DFT results

- orthorhombic CrO2 (chromium(IV) oxide) (Pbcn): r2SCAN+U, harmonic mean phonon frequency by r2SCAN+U 412 cm⁻¹, zero-point energy by r2SCAN+U 76.7 meV per atom, top of the phonon spectrum by r2SCAN+U 649 cm⁻¹
- monoclinic VBO4 (P2/c): r2SCAN+U, harmonic mean phonon frequency by r2SCAN+U 532 cm⁻¹, zero-point energy by r2SCAN+U 99.0 meV per atom, top of the phonon spectrum by r2SCAN+U 1154 cm⁻¹, root-mean-square displacement of V along one axis at 0 K by r2SCAN+U 0.0386 Å, mean force constant of V by r2SCAN+U 821 N/m, root-mean-square displacement of V along one axis at 298 K by r2SCAN+U 0.081 Å